First-principles data

- pristine gold (100) surface, recoil ejection of Au from the surface, outward impulse perpendicular to the surface on the uppermost Au atom with 8 Au–Au bonds to the slab, recoil energy 4.465 eV, 0 K cell of area 1.35 nm², single simulation: r2SCAN molecular dynamics atomic-sphere magnetic moment of the Au at t = 24.9 fs 0.00 μ_B, atomic-sphere magnetic moment of the Au at t = 52.64 fs 0.00 μ_B, atomic-sphere magnetic moment of the Au at t = 83.38 fs 0.00 μ_B, atomic-sphere magnetic moment of the Au at t = 112.35 fs 0.00 μ_B, atomic-sphere magnetic moment of the Au at t = 154.35 fs 0.00 μ_B, atomic-sphere magnetic moment of the Au at t = 202.35 fs 0.00 μ_B
- bare InP(110) surface, surface In atom (bonded to 3 P, and to F of the adsorbate; 0.4 Å below the adsorbate-free surface's top heavy atom; one of 2 alike) beside reacted SF6 (split into F3S (with no bond to the surface), 2 × F (on In) and F (on P)), adsorbed at an areal density of 0.68/nm²: HSE06 ΔSCF on r2SCAN+rVV10 geometries (remark: its lab check passed, but had no case like this; its calibration, in a metal, may not carry over; other products may be lower) In 3d5/2 BE (vs. E_vac of the adsorbate-free surface, one-point calibration to experiment) 449.39 eV